First-principles data

When the (01-12) face of MoAl5 in R-3c is calculated with DFT-r2SCAN, the work function Φ is 4.17 eV.
When LiCa3Ni in Pnma is calculated with DFT-r2SCAN, the shear modulus μ is 10 GPa and the modulus of elasticity is 26 GPa.
We ran DFT-r2SCAN on MnCoCuGe2 in Pmma and found that its total magnetic moment per atom is 0.00 μB per atom.
We ran Boltzmann equation in r2SCAN on InAsO3 in R3m and found that its relative coherence contribution to the lattice thermal conductivity at 300 K (BTE, r2SCAN) is 2.03 %, its anisotropy factor κ_lat(max)/κ_lat(min) at T = 300 K from the BTE with the r2SCAN meta-GGA is 1.16, its lowest directional κL at 300 K (r2SCAN, phonon BTE) is 6.27 W/(m K), its r2SCAN Boltzmann-equation mean phonon linewidth relative to frequency at 300 K is 3.42 % and its average κL (r2SCAN, 300 K) is 6.9 W/(m K).
When Ti3CuO in Cmcm is calculated with phonons alone in r2SCAN, at 300 K, the electron mean free path λ at 300 K (r2SCAN, with any SOC correction) is 2.0 nm and the r2SCAN electron-phonon resistivity at 300 K, SOC-corrected where applicable is 88.69 micro-ohm cm.
We ran DFT-HSE06 on Li4GeO4 in Cmcm and found that its calculated electronic band gap is 6.19 eV.
When 3R-CuRhO2 (temperature: 300) is calculated with Boltzmann equation in the hybrid HSE06, the average lattice thermal conductivity at 300 K from the Boltzmann transport equation (HSE06) is 109.32 W/(m K), the smallest eigenvalue of κ_lat (HSE06, phonon BTE, T = 300 K) is 99.69 W/(m K), the highest-to-lowest directional ratio of lattice thermal conductivity κl at 300 K obtained by solving the BTE with HSE06 is 1.14, the mean relative phonon linewidth at 300 K (BTE, HSE06) is 0.34 % and the relative weight of the Wigner coherence term in κ_lat at 300 K (BTE with the HSE06 hybrid functional) is 0.07 %.
We ran DFT-PBEsol on LuFe4Al8 in I4/mmm and found that its average phonon-limited current spin polarization is 40 %, its maximum spin polarization of the phonon-limited current over all directions is 66 %, its magnitude of the mean spin polarization P of the phonon-limited conductivity is 40 % and its electron-phonon resistivity at 300 K along the direction of highest conductivity is 18.20 micro-ohm cm.